* intermetallic IrCuZn2 in I4/mmm, No. 139: r²SCAN N(E_F) 0.26 per eV per atom
* copper cobalt gallium oxide Cu2CoGaO4 in P-3m1, No. 164: r2SCAN+U shifted to the HSE06 gap computed onset–gap separation (E_onset − E_gap) 0.58 eV, lowest photon energy with direct absorption coefficient α_dir ≥ 10 μm⁻¹ 3.13 eV, coefficient of direct absorption for 589 nm light 0.00 per μm, ideal solar conversion efficiency of a 0.5 micron thick PV cell without phonon-assisted absorption 2.5 %
* Sb3Se4 in C2/m, No. 12, Sb-121 Mossbauer data: r2SCAN+rVV10 ⟨δ⟩ relative to InSb -6.65 mm/s
* niobium vanadium nitride Nb3V3N in Fd-3m, No. 227: r²SCAN volume per atom 14.1 A^3/atom
* Ca6Cu2N in P21/c: r²SCAN average QTAIM atomic volume of Ca 18.3 Å^3, average QTAIM atomic volume of Cu 56.0 Å^3, average QTAIM atomic volume of N 21.0 Å^3
* Rb2VBrCl6 in C2, No. 5: r2SCAN+rVV10 volume per atom 27.9 A^3/atom
* intermetallic Sc6CoRh5 in Cmmm, No. 65: r²SCAN Sc 3d orbital occupancy per atom 1.8, centroid of the occupied Sc 3d PDOS (E_F = 0) -2.48 eV, Co 3d orbital occupancy per atom 7.9, centroid of the occupied Co 3d PDOS (E_F = 0) -1.89 eV, Rh 4d orbital occupancy per atom 8.4, centroid of the occupied Rh 4d PDOS (E_F = 0) -2.88 eV
* C15H15N3S in P-1, No. 2: r2SCAN+rVV10 electron mass 4° off the a-axis 1.1 mₑ, conduction-band effective mass at 8° from [01−1] 3.5 mₑ, conduction-band effective mass at 14° from [011] 23 mₑ
* dysprosium iridium boride DyIr2B2 in Fddd, No. 70: r²SCAN 44 component of the elastic stiffness tensor in Voigt notation 44.3 GPa, 55 component of the elastic stiffness tensor in Voigt notation 103 GPa, 66 component of the elastic stiffness tensor in Voigt notation 80.7 GPa
* Gd(SH)S in P21/m, No. 11: r²SCAN computed minimum direct band gap 2.46 eV
* intermetallic Nb6AlSn in Amm2, No. 38: r²SCAN 44 component of the elastic stiffness tensor in Voigt notation 74.0 GPa, 55 component of the elastic stiffness tensor in Voigt notation 44.1 GPa, 66 component of the elastic stiffness tensor in Voigt notation 83.0 GPa
* alpha-MnTe in P63/mmc: HSE06 computed E_g 1.32 eV; vs observed: optical gap 1.3 eV (NiAs type, approximate value)